| crystal | space group | case | theory | remark | result |
|---|---|---|---|---|---|
| (010)-oriented BaAg₂CuV₂O₈ surface | P-1 | terminated by O over O, Ag and AgVO, from the bulk band edges | r²SCAN | - | electron affinity 5.4 eV |
| indium antimonate | P2₁/c | Si replacing Sb (Si_Sb), optimal growth conditions for forming the defect | r2SCAN with HSE06 band edges | further charges may be stable | formation energy with Fermi level in mid gap 3.11 eV |
| CuInZrSe₃ | Cmcm | N replacing Se (N_Se), frac. coords [0, 0.37, 0.05], Wyckoff symbol 8f | DD-RSH-CAM | - | transition level above valence band (0/-1) 0.00 eV; transition level below conduction band (0/-1) 0.70 eV |
| xenotime terbium orthophosphate | - | C replacing O (C_O) | r2SCAN with HSE06 band edges | further charges may be stable | emission width at 300 K (hole capture at charge -1) 0.73 eV |
| lammerite (Cu3(AsO4)2) | P21/c | neutral As vacancy, As-rich | r²SCAN | - | formation energy 7.6 eV |
| zinc(II) oxide | - | complex formed by interstitial Zn and Na replacing Zn (Znᵢ–Na_Zn) | HSE06 | Na_Zn–Zn_i(+1) has rearranged away from the named sites; a level of Na_Zn may be missing | binding energy (positive if they attract) (Na_Zn(-1) + Zn_i(+2) → Na_Zn–Zn_i(+1)) 2.36 eV |
| h-boron nitride | - | C replacing N (C_N) | HSE06 | - | emission width at 300 K (electron capture at charge 0) 0.62 eV |
| Cs₃In₂Cl₉ | R-3c | neutral Cs vacancy (V_Cs), Cs-rich regime | r2SCAN+rVV10 | - | formation energy 6.5 eV |
| (001)-oriented H-type lanthanum disilicate surface | - | terminated by O over LaO₃, from the bulk band edges | HSE06 | - | electron affinity 0.5 eV |
| boron subphosphide | R-3m | S replacing P (S_P) | r2SCAN with HSE06 band edges | - | transition level above valence band (+1/0) 1.74 eV; transition level below conduction band (+1/0) 1.48 eV; transition level above valence band (0/-1) 2.92 eV; transition level below conduction band (0/-1) 0.29 eV |
| (110)-oriented Ba₂ZnF₆ surface | Cmce | terminated by F over Ba | r²SCAN | - | outer atoms move out from slab middle (F) -0.28 Å |
| Bi₃ScO₆ | R-3 | Bi antisite on the Sc site (Bi_Sc), Wyckoff site 3a, x = 0, y = 0, z = 0 | HSE06 | further charges may be stable | transition level above valence band (+2/0) 1.26 eV; transition level below conduction band (+2/0) 2.21 eV |
| KGeH | P2₁/m | - | r2SCAN+rVV10 | - | exfoliation energy 25.5 meV/Å²; exfoliation energy 89 meV/atom; layer ionisation energy 2.28 eV; layer electron affinity 1.55 eV |
| CaNi₂P₂ | I4/mmm | - | r²SCAN | - | volume 14 Å³ per atom |
| sinoite (disilicon dinitride oxide) | - | H replacing N (H_N), optimal growth conditions for forming the defect | r2SCAN with HSE06 band edges | further charges may be stable | formation energy with Fermi level in mid gap 3.57 eV |
| Cu₂CdSi₀.₈₇₅Ge₀.₁₂₅S₄ | Pmn2₁ | randomly mixed alloy | r²SCAN | - | mixing energy 0.4 meV/atom; interaction parameter 0.026 eV per shared site; density 4.34 g/cm³; volume above Vegard's law 0.0 % |